DFT results

Q: What does PBEsol on r2SCAN geometries give for Be_Al in Al1 C1 Ti2 (P63/mmc, no. 194) (remark: not checked against measurements)?
A: The solution energy of Be relative to bulk Be and bulk Al is 1.63 eV.